r2SCAN's bands fitted to HSE06's (with spin-orbit coupling) run on LiBO2 in I-42d, temperature: 900, bands: hse06, doping: 19 finished: band gap of the bands used, in HSE06 with spin-orbit coupling, negative for an overlap = 9.20 eV
r2SCAN's bands fitted to HSE06's (with spin-orbit coupling) run on In3GaN4 in Cm, temperature: 900, bands: hse06, doping: 19 finished: band gap of the bands used, in HSE06 with spin-orbit coupling, negative for an overlap = 1.02 eV
r2SCAN's bands fitted to HSE06's (with spin-orbit coupling) run on InAsSe in Pnma, temperature: 600, bands: hse06, doping: 19 finished: band gap of the bands used, in HSE06 with spin-orbit coupling, negative for an overlap = 1.22 eV
r2SCAN's bands fitted to HSE06's (with spin-orbit coupling) run on wurtzite-derived Zn₂PN₃, temperature: 600, bands: hse06, doping: 19 finished: band gap of the bands used, in HSE06 with spin-orbit coupling, negative for an overlap = 4.17 eV
r2SCAN's bands fitted to HSE06's (with spin-orbit coupling) run on cinnabar cadmium telluride finished: band gap of the bands used, in HSE06 with spin-orbit coupling, negative for an overlap = 0.97 eV
r2SCAN's bands fitted to HSE06's (with spin-orbit coupling) run on InSbSe in Pnma, temperature: 600, bands: hse06, doping: 19 finished: band gap of the bands used, in HSE06 with spin-orbit coupling, negative for an overlap = 1.39 eV
r2SCAN's bands fitted to HSE06's (with spin-orbit coupling) run on kesterite Ag2ZnGeS4 in I-4, temperature: 600, bands: hse06, doping: 19 finished: band gap of the bands used, in HSE06 with spin-orbit coupling, negative for an overlap = 2.17 eV
r2SCAN's bands fitted to HSE06's (with spin-orbit coupling) run on CdAlSbSe in R3m, temperature: 600, bands: hse06, doping: 19 finished: band gap of the bands used, in HSE06 with spin-orbit coupling, negative for an overlap = 1.06 eV
r2SCAN's bands fitted to HSE06's (with spin-orbit coupling) run on BaSe₂S in #4, temperature: 600, bands: hse06, doping: 19 finished: band gap of the bands used, in HSE06 with spin-orbit coupling, negative for an overlap = 2.04 eV
r2SCAN's bands fitted to HSE06's (with spin-orbit coupling) run on Sb₂TeSe₂ in #160, temperature: 600, bands: hse06, doping: 19 finished: band gap of the bands used, in HSE06 with spin-orbit coupling, negative for an overlap = 0.32 eV
r2SCAN's bands fitted to HSE06's (with spin-orbit coupling) run on wurtzite-derived Zn₃MoN₄, temperature: 900, bands: hse06, doping: 19 finished: band gap of the bands used, in HSE06 with spin-orbit coupling, negative for an overlap = 3.28 eV
r2SCAN's bands fitted to HSE06's (with spin-orbit coupling) run on MgCdGe2P4 in I-4, temperature: 600, bands: hse06, doping: 19 finished: band gap of the bands used, in HSE06 with spin-orbit coupling, negative for an overlap = 2.13 eV
r2SCAN's bands fitted to HSE06's (with spin-orbit coupling) run on Mg₂CdZnS₄ in #121 finished: band gap of the bands used, in HSE06 with spin-orbit coupling, negative for an overlap = 3.43 eV
r2SCAN's bands fitted to HSE06's (with spin-orbit coupling) run on Ag₂InGaSe₄ in #82, temperature: 900, bands: hse06, doping: 19 finished: band gap of the bands used, in HSE06 with spin-orbit coupling, negative for an overlap = 1.12 eV
r2SCAN's bands fitted to HSE06's (with spin-orbit coupling) run on Ca₂CdSb₂ in #62, temperature: 900, bands: hse06, doping: 19 finished: band gap of the bands used, in HSE06 with spin-orbit coupling, negative for an overlap = 0.43 eV